Computed values

r2SCAN molecular dynamics run on fluorinated (1̄11) surface of monoclinic HfO₂, carrying 18.3 F per nm², after 4.6 exchanges per nm², each of an O for 2 F, one impact of a neutral 25 eV Ar atom, polar angle 0°, aim 0.1 Å from highest Hf, trajectory clearing an F at 1.2 Å above the top by 1.35 Å and an F at 1.0 Å above the top by 1.67 Å, T_slab = 0 K (remark: one trajectory, not a mean) finished: maximum depth d_max of Ar below the topmost host atom (negative above it) = -1.61 angstrom, distance of closest approach between the projectile and any F atom = 1.82 angstrom, distance of closest approach between the projectile and any Hf atom = 1.67 angstrom
PBEsol run on polar orthorhombic (Pca21) ZrO2 with N on 1.56% of the anion sites and Cl on 1.56% of the anion sites, stress-free, Zr32O62NCl cell, uniform polarization reversal with oxygen crossing the cation planes, through Pbcm (remark: the same calculation in r2SCAN+rVV10 missed its lab check; real films switch at far lower fields) finished: intrinsic coercive field from the maximum slope of the switching path, forward = 13.5 MV/cm, backward-switching intrinsic E_c, from the steepest gradient of the energy–polarization path = 13.4 MV/cm
rev-vdW-DF2 run on MoOCl₃* dissociation to MoOCl₂* + Cl* on Zn/Mo(110) with 14.3 Zn atoms/nm², surface cell area 1.12 nm² (remark: this method missed its lab check on clean surfaces' barriers) finished: activation energy from the adsorbed reactant = 0.24 eV, E_TS relative to the gas-phase reactant = -1.56 eV, transition-state destabilisation relative to the clean surface, both energies referenced to the gas (positive = less stable) = 3.60 eV
r2SCAN ΔSCF on r2SCAN+rVV10 geometries run on clean Ge(100)-p(2×2) with buckled dimers, O atom (bonded to 2 O) of intact adsorbed O3, adsorption density 0.78 nm⁻² (remark: at best metastable, as a reacted form is lower; less sure, as electrons probably drifted into a level that the hole pulls down) finished: BE(O 1s) relative to E_vac of the surface prior to adsorption (single-line experimental calibration) = 537.90 eV